Q: What does DFT-r2SCAN give for hexagonal Lu₂Fe₂Cl (space group P6₃/mmc) (remark: the magnetic order is undecided)?
A: The maximum local magnetic moment is 1.45 μ_B, the net magnetization is 0.24 T, the modulus of the electron spin polarization P(EF) is 18 % and the energetic preference for ferromagnetism over the lowest-lying alternative ordering is 1 meV per magnetic atom.